First-principles data

DFT-LDA predicts that a bilayer of H-WSTe (S-W-Te from the bottom) midway between AbA BaB and AbA CbC stacking (sites lettered from the bottom, anions in capitals) (remark: not checked against measurements; rough, as the gap is nearly or fully closed) has a ΔE$_{tot}$ w.r.t. AbA BaB stacking of 36.83 meV per unit cell, a d$_{int}$ (distance between the layers' facing atomic planes) of 3.305 Å and a ΔV (top vacuum − bottom vacuum) of 2493.3 mV.